| Compound | Space group | System | Functional | Remark | Result |
|---|---|---|---|---|---|
| NaSr$_{23}$MnW$_{7}$N$_{32}$ | Cm | - | r²SCANh | - | computed band gap 2.02 eV |
| LiAlGe2P4 | I-4 | - | the study of doping limits (r²SCAN, against HSE06's band edges) | - | p-type doping limit above the valence-band top 0.86 eV; n-type doping limit below the conduction-band bottom 0.49 eV; lower doping limit 0.49 eV |
| LaScS$_{2}$ | R$\bar{3}$m | - | r²SCAN | - | formation energy -2.24 eV per atom |
| Cr$_{6}$Sb$_{8}$O$_{25}$ | P$\bar{1}$ | - | r²SCAN+U | - | formation energy -1.88 eV per atom |
| KTlBr$_{4}$ | I4mm | neutral thallium-site vacancy, Tl-rich growth conditions | r²SCAN+rVV10 | - | formation energy 2.63 eV |
| Cs2Ta3IO12 | P4332 | - | r²SCAN | - | formation energy -2.37 eV per atom |
| Mo4O7 | P-1 | - | r²SCAN | - | volume 10.8 Å³ per atom |
| Li$_{3}$CuF$_{6}$ | R$\bar{3}$ | - | r²SCAN+U | - | shear modulus 27 GPa; Young's modulus 71 GPa |
| Mg$_{31}$HgO$_{32}$ | Pm$\bar{3}$m | spin-unpolarized | r²SCAN | - | density 4.03 g/cm³; cohesive energy 5.13 eV/atom |
| Y$_{2}$Ti$_{3}$O$_{9}$ | Pnma | - | r²SCAN | - | magnetic moment 0.00 μB per atom |
| HfWO$_{4}$ | Cmmm | (010)-oriented surface, on: anion | r²SCAN+U | - | adsorption energy of H on an anion -0.23 eV |
| ThNbGe | P4/nmm | (001)-oriented surface | r²SCAN | on (001), next to Th | barrier to splitting gaseous CH4 in r2SCAN 0.89 eV; transition-state energy for splitting CH4 in r2SCAN 0.89 eV; energy of CH4's fragments side by side in r2SCAN -0.82 eV |